Calculated properties

rev-vdW-DF2 on r2SCAN+rVV10 geometries predicts that the reaction Si-O + H2O → Si-OH + H-O of one molecule with one Si-O bond in a-HfSiO₄ (at one 1.61 Å bond picked as typical, with the attacked Si bonded to 4 O, and the leaving O to 1 Si and 2 Hf at angles of 96° and 159° to the bond) (remark: barely checked against measurements; a learned potential made the glass; other bonds change too; probably about 0.2 eV too low, to judge by coupled cluster on molecules; the search is unsure in glasses with a metal; the attacked bond doesn't fully break) has an E(TS) − E(free molecule) − E(empty glass) of 1.18 eV.
optB88-vdW//r2SCAN+rVV10 gives the reaction [C2H3O2]* + MoOF4 → F* + [C2H3O2]MoOF3* at a full inhibitor layer of acetic acid (bound by AcOH → C2H3O2* + ½ H2; 7.4 per nm²) on bare W(110) slab (1.48 nm² cell) (remark: not checked against measurements; a higher saddle may lie on the way; from a constrained structure, not a true saddle) a TS energy relative to separated reactants of 1.06 eV.
r2SCAN+rVV10 predicts that the reaction CoCp(CO)2 → Co(CO)2* + C5H5* (CoCp(CO)2 = dicarbonyl(cyclopentadienyl)cobalt) on bare (100) face of TiN (1.16 nm² cell) (remark: this method missed its lab check on barriers; a higher saddle may lie on the way; a lower path may exist; the saddle may be that of another motion) has a TS energy relative to separated reactants of -0.93 eV.
optB88-vdW//r2SCAN+rVV10 gives the reaction Ru(tmm)(CO)3 → Ru(tmm)(CO)2* + CO (Ru(tmm)(CO)3 = tricarbonyl(trimethylenemethane)ruthenium) at a full inhibitor layer of (dimethylamino)dimethyl(3,3,3-trifluoropropyl)silane (bound by SiMe2(C2H4CF3)(NMe2) + H* → SiC5H10F3* + C2H7N; 0.7 per nm²) on methylated amorphous SiO2 (a model of SiOCH), with 2.8 Si-CH3 and 1.4 OH per nm² (1.45 nm² cell) (remark: not checked against measurements; one patch of a glass that a learned potential made; the slab may have a lower form) a TS energy relative to separated reactants of 1.07 eV, an energy barrier with respect to the adsorbed state of 1.85 eV, a transition-state destabilization by the inhibitor (positive if raised), inhibited minus uninhibited surface at their respective best sites of 0.12 eV, an adsorbed-product state energy with respect to the isolated reactants of 1.06 eV and a net reaction energy with reactants and products at infinite separation of 1.28 eV.
ωB97M-V//r2SCAN+rVV10 predicts that the reaction Ru(tmm)(CO)3 → Ru(tmm)(CO)2* + CO (Ru(tmm)(CO)3 = tricarbonyl(trimethylenemethane)ruthenium) at a full inhibitor layer of benzoic acid (bound by PhCOOH + NH2* → C7H5O2* + NH3; 4.3 per nm²) on a-Si₃N₄ with an areal density of 4.3 per nm² for NH₂ and 4.3 per nm² for NH (1.16 nm² cell) (remark: not checked against measurements; from a constrained structure, not a true saddle; its edge-sharing tetrahedra may be unusually reactive; one patch of a glass that a learned potential made; the slab has a lower form) has a TS energy relative to separated reactants of 4.56 eV, an energy barrier with respect to the adsorbed state of 5.13 eV and a transition-state destabilization by the inhibitor (positive if raised), inhibited minus uninhibited surface at their respective best sites of 3.71 eV.
r2SCAN on r2SCAN+rVV10 geometries predicts that the reaction Si-CH3 + NH3 → Si-NH2 + CH4 of one molecule with one Si-CH3 bond in hydrogenated amorphous silicon carbonitride (SiCN:H) with 39% H (modelled as Si36N22C28H54) (at one 1.85 Å bond picked for a low product, with the attacked Si bonded to 2 N and 2 C, and the leaving C to 3 H and 1 Si at angles of 108°, 110° and 114° to the bond) (remark: barely checked against measurements; the glass is a bond-switching model; probably about 0.2 eV too low, to judge by coupled cluster on molecules) has an E(TS) − E(free molecule) − E(empty glass) of 3.66 eV and an activation energy relative to the molecule's lowest-energy state next to the bond of 3.76 eV.
rev-vdW-DF2//r2SCAN+rVV10 predicts that the reaction O-[C5H15N2Si]* + MoO2Cl2 → O-MoOCl2(O[C5H15N2Si])* at a full inhibitor layer of tris(dimethylamino)(methyl)silane (bound by SiMe(NMe2)3 + H* → SiC5H15N2* + C2H7N; 1.8 per nm²) on amorphous Al2O3 with 7.2 OH per nm² (1.11 nm² cell) (remark: not checked against measurements; one patch of a glass that a learned potential made; other bonds change too; the slab has a lower form) has a TS energy relative to separated reactants of 0.17 eV, an energy barrier with respect to the adsorbed state of 1.21 eV and an adsorbed-product state energy with respect to the isolated reactants of -0.55 eV.
ωB97M-V//r2SCAN+rVV10 gives the reaction O-H* + Ru(EtCp)2 → O-Ru(EtCp)* + EtCpH (Ru(EtCp)2 = bis(ethylcyclopentadienyl)ruthenium) at a full inhibitor layer of trimethoxy(propyl)silane (bound by Si(nPr)(OMe)3 + H* → SiC5H13O2* + CH4O; 2.3 per nm²) on hydroxylated m-ZrO₂(-111), bridging OH coverage 4.5 nm⁻² (1.33 nm² cell) (remark: not checked against measurements; from a constrained structure, not a true saddle) a TS energy relative to separated reactants of 3.89 eV, an energy barrier with respect to the adsorbed state of 4.67 eV and a transition-state destabilization by the inhibitor (positive if raised), inhibited minus uninhibited surface at their respective best sites of 2.88 eV.
optB88-vdW//r2SCAN+rVV10 predicts that the reaction Hf(NMe2)4 → C8H23HfN4* + H* (by C-H scission; Hf(NMe2)4 = tetrakis(dimethylamido)hafnium) at a full inhibitor layer of acetylacetone (enol) (bound by Hacac → C5H7O2* + ½ H2; 2.7 per nm²), less one molecule per cell, on bare Cu(111) slab (1.48 nm² cell) (remark: not checked against measurements; the inhibitors move aside, over an unknown barrier) has a TS energy relative to separated reactants of -0.21 eV and an energy barrier with respect to the adsorbed state of 1.00 eV.
HSE06-D3(BJ)//r2SCAN+rVV10 predicts that the reaction O-[C3H9Si]* + HfCp2Cl2 → O-Hf(C5H5)2Cl* + [C3H9Si]Cl (HfCp2Cl2 = dichlorobis(cyclopentadienyl)hafnium) at a full inhibitor layer of (dimethylamino)trimethylsilane (bound by SiMe3(NMe2) + H* → SiC3H9* + C2H7N; 2.5 per nm²), less one molecule per cell, on amorphous HfO₂ surface with an OH density of 6.7 nm⁻² (1.19 nm² cell) (remark: not checked against measurements; one patch of a glass that a learned potential made) has a TS energy relative to separated reactants of 1.69 eV, an energy barrier with respect to the adsorbed state of 3.02 eV, an adsorbed-product state energy with respect to the isolated reactants of -0.94 eV and a net reaction energy with reactants and products at infinite separation of -0.08 eV.
r2SCAN+rVV10 predicts that the reaction [C5H4N]* + Mo(NtBu)2(NMe2)2 → NMe2* + [C5H4N]Mo(NtBu)2(NMe2)* (Mo(NtBu)2(NMe2)2 = bis(tert-butylimido)bis(dimethylamido)molybdenum) at a full inhibitor layer of pyridine (bound by pyridine → C5H4N* + ½ H2; 4.6 per nm²), less one molecule per cell, on bare Mo(110) slab (1.54 nm² cell) (remark: not checked against measurements; from a constrained structure, not a true saddle) has a TS energy relative to separated reactants of 0.93 eV.
rev-vdW-DF2//r2SCAN+rVV10 gives the reaction MoCl5 → MoCl4* + Cl* at a full inhibitor layer of acetylacetone (enol) (bound by Hacac → C5H7O2* + ½ H2; 2.4 per nm²) on bare Pt(111) slab (1.67 nm² cell) (remark: not checked against measurements; a higher saddle may lie on the way; a surface atom is drawn up, over an unknown barrier; an unconfirmed saddle; the inhibitors move aside, over an unknown barrier) a TS energy relative to separated reactants of 1.33 eV, an energy barrier with respect to the adsorbed state of 2.00 eV and a transition-state destabilization by the inhibitor (positive if raised), inhibited minus uninhibited surface at their respective best sites of 3.68 eV.
r2SCAN+rVV10 predicts that the reaction Si-O + H2 → Si-H + H-O of one molecule with one Si-O bond in amorphous SiOCN with 11 at.% H (Si₄₀O₄₀N₁₈C₁₀H₁₄ model) (at one 1.68 Å bond picked for a low transition state, with the attacked Si bonded to 2 O, 1 N and 1 C, and the leaving O to 2 Si at an angle of 153° to the bond) (remark: barely checked against measurements; the glass is a bond-switching model; probably about 0.2 eV too low, to judge by coupled cluster on molecules) has an E(TS) − E(free molecule) − E(empty glass) of 1.71 eV and an activation energy relative to the molecule's lowest-energy state next to the bond of 1.83 eV.
ωB97M-V//r2SCAN+rVV10 gives the reaction O-[C3H9Si]* + HfCl4 → O-HfCl3* + [C3H9Si]Cl at a full inhibitor layer of (dimethylamino)trimethylsilane (bound by SiMe3(NMe2) + H* → SiC3H9* + C2H7N; 2.5 per nm²), less one molecule per cell, on amorphous Si2N2O with 1.7 NH2, 3.4 OH and 3.4 NH per nm² (1.18 nm² cell) (remark: not checked against measurements; its edge-sharing tetrahedra may be unusually reactive; one patch of a glass that a learned potential made; the slab has a lower form) a TS energy relative to separated reactants of 0.29 eV, an energy barrier with respect to the adsorbed state of 1.57 eV, an adsorbed-product state energy with respect to the isolated reactants of -0.90 eV and a net reaction energy with reactants and products at infinite separation of -0.32 eV.
rev-vdW-DF2 on r2SCAN+rVV10 geometries predicts that the reaction Si-H + HF → Si-F + H2 of one molecule with one Si-H bond in Si-rich hydrogenated amorphous silicon nitride (a-SiN:H, 13 at.% H, Si₅₂N₅₆H₁₆ supercell) (lowest found in a search over such bonds) (remark: barely checked against measurements; the glass is a bond-switching model; probably about 0.2 eV too low, to judge by coupled cluster on molecules) has an E(TS) − E(free molecule) − E(empty glass) of 0.54 eV.
rev-vdW-DF2 on r2SCAN+rVV10 geometries predicts that the reaction Si-C + HF → Si-F + H-C of one molecule with one Si-C bond in CH₂-bridged OSG (SiCOH) with CH₂ at 25% of the bridging sites (modeled as Si₃₂C₁₆O₄₈H₃₂) (at one 1.85 Å bond picked as typical, with the attacked Si bonded to 2 O and 2 C, and the leaving C to 2 H and 2 Si at angles of 105°, 109° and 118° to the bond) (remark: barely checked against measurements; the glass is a bond-switching model; probably about 0.2 eV too low, to judge by coupled cluster on molecules) has an E(TS) − E(free molecule) − E(empty glass) of 1.54 eV and an activation energy relative to the molecule's lowest-energy state next to the bond of 2.03 eV.
r2SCAN+rVV10 gives the reaction Ti-O + H2O → Ti-OH + H-O of one molecule with one Ti-O bond in a-SrTiO₃ (mean over 3 typical bonds) (remark: barely checked against measurements; a learned potential made the glass; probably about 0.2 eV too low, to judge by coupled cluster on molecules; the search is unsure in glasses with a metal; at some sites the attacked bond doesn't fully break; at some sites a higher saddle may lie on the way) an E(TS) − E(free molecule) − E(empty glass) of 0.54 eV.
optB88-vdW//r2SCAN+rVV10 gives the reaction [C4H9S]* + Ru(EtCp)(NC4H4) → EtCp* + [C4H9S]Ru(NC4H4) (Ru(EtCp)(NC4H4) = (ethylcyclopentadienyl)(pyrrolyl)ruthenium) at a full inhibitor layer of butanethiol (bound by BuSH → C4H9S* + ½ H2; 5.7 per nm²) on bare Ru(0001) (1.57 nm² cell) (remark: not checked against measurements; a structure isn't fully relaxed; an inhibitor lifts off the surface, over an unknown barrier; from a constrained structure, not a true saddle; its electronic state is in doubt) a TS energy relative to separated reactants of 5.39 eV and an energy barrier with respect to the adsorbed state of 6.08 eV.